| Compound | Symmetry | Case | Method | Greatest distance moved by any host atom [Å] |
|---|---|---|---|---|
| CoNi2Si6 (cobalt nickel silicide) | No. 71 | neutral C in an interstitial position (C_{i}), 36 atoms per supercell | DFT (PBEsol) | 0.626 |
| rutile molybdenum dioxide | - | neutral H in an interstitial position (H_{i}), 24 atoms per supercell | DFT (PBE) | 0.295 |
| MgCd2ZnO4 (magnesium cadmium zinc oxide) | No. 156 | neutral Zn self-interstitial (Zn_{i}), 32 atoms per supercell | DFT (PBEsol) | 1.552 |
| InGa2N3 (indium gallium nitride) | No. 119 | neutral N self-interstitial (N_{i}), 30-atom supercell, +2% in-plane biaxial strain, (001)-oriented in the ordered crystal's frame | DFT (PBEsol) | 0.644 |
| chalcopyrite magnesium silicon phosphide | No. 122 | neutral P vacancy (V_{P}), 32 atoms per supercell | DFT (PBEsol) | 0.381 |
| rock-salt CsCl | Fm-3m | neutral H interstitial, 32-atom cell | DFT (PBEsol) | 0.033 |
| CaSc2CO2 | No. 139 | neutral C vacancy (V_{C}), 30 atoms per supercell | DFT (PBE) | 0.426 |
| ordered AlAs0.75Sb0.25 | No. 8 | neutral H in an interstitial position (H_{i}), 32-atom supercell, +1.2% in-plane biaxial strain, (10-10)-oriented in the ordered crystal's frame | DFT (PBEsol) | 0.325 |
| ordered Hf0.5Zr0.5O2 | No. 88 | neutral O vacancy (V_{O}), 24 atoms per supercell | DFT (PBE) | 0.235 |
| In3GaAl2N6 (indium gallium aluminum nitride) | No. 156 | neutral H in an interstitial position (H_{i}), 36 atoms per supercell | r2SCAN meta-GGA | 0.499 |
| HfZrSi2O8 | No. 82 | neutral O vacancy (V_{O}) (site 1 of 2), 24 atoms per supercell | DFT (PBEsol) | 0.212 |
| benitoite-type BaTiSi3O9 | - | neutral Ba self-interstitial (Ba_{i}), 28 atoms per supercell | DFT (PBE) | 0.127 |